SrGeN2 (P21/c) | HSE06 | computed lowest direct bandgap: 4.01 eV | computed E_g^SOC: 3.94 eV
La2MnGe3 (Pmm2) | r2SCAN | G-modulus: 43.1 GPa | E-modulus: 107 GPa | Poisson ratio: 0.25 | ρ_calc: 6.42 g/cm3 | modulus of hydrostatic compression: 69.8 GPa | Ranganathan–Ostoja-Starzewski anisotropy index: 0.14
Ba6InI5 (C2/m) | r²SCAN+rVV10 | volume per atom: 43.5 Å³/atom
GdTaC2 (R-3m) | r2SCAN | NN Ta–C separation: 2.26 Å | NN Gd–C separation: 2.50 Å
Na2Mg3H8 (C2/m) | r²SCAN with spin–orbit coupling | r2SCAN E_g w/ SOC: 4.27 eV
Sr2Zn3Ga4Sn (P-4m2) | r2SCAN | NN Zn–Ga separation: 2.51 Å | NN Ga–Sn separation: 2.74 Å | NN Sr–Zn separation: 3.32 Å
PdAuZnGa (F-43m) | r2SCAN | orbital-resolved DOS at E_F for Pd 4d (eV⁻¹ per Pd atom): 0.22 | orbital-resolved DOS at E_F for Au 5d (eV⁻¹ per Au atom): 0.084 | orbital-resolved DOS at E_F for Zn 3d (eV⁻¹ per Zn atom): 0.008 | orbital-resolved DOS at E_F for Ga 4s (eV⁻¹ per Ga atom): 0.12 | orbital-resolved DOS at E_F for Ga 4p (eV⁻¹ per Ga atom): 0.39
CsC8 (P6/mmm) | r2SCAN | reflectivity at 450 nm: 5 % | reflectivity at 550 nm: 34 % | reflectivity at 633 nm: 53 % | reflectivity at 650 nm: 54 %